Computed values

An H atom (neighbours Ga at 1.52 Å (which has 3 O), Ga at 1.90 Å (3 O); nearest O at 2.17 and 2.59 Å) at an O vacancy holding one H (charge -1; as H on metal; the missing O was bonded to 3 Ga; nearest metals Ga at 1.5 Å, Ga at 1.7 Å, Ga at 2.1 Å, Ga at 3.2 Å and Ga at 3.4 Å) in amorphous gallium-zinc oxide (5:1 Ga:Zn) was studied in DFT-r2SCAN (remark: such values missed their lab check, which had only other elements; a learned potential made the glass; metals trap two of the electrons, and in HSE06 such forms are almost never as stable as charge +1), where its ²H quadrupolar coupling constant (C_Q) equals 0.109 MHz and its quadrupolar asymmetry equals 0.06. the reaction Al(CH3)2Cl2* + ScCl2* → Al(CH3)Cl2* + Sc(CH3)Cl2* on Al/Sc-terminated Al3Sc(111) was studied in harmonic transition-state theory on r²SCAN+rVV10//rev-vdW-DF2 (remark: the same calculation in rev-vdW-DF2 missed its lab check on barriers; the saddle is only one stage's, and another may be higher; DFT didn't follow the whole path), where its log10 of the forward rate constant in site⁻¹ s⁻¹ at 200 °C and unit coverages equals 3.4, its log10 of the forward rate constant in site⁻¹ s⁻¹ at 300 °C and unit coverages equals 5.1, its log10 of the forward rate constant in site⁻¹ s⁻¹ at 400 °C and unit coverages equals 6.3 and its log10 of the backward rate constant in site⁻¹ s⁻¹ at 300 °C and unit coverages equals 1.5.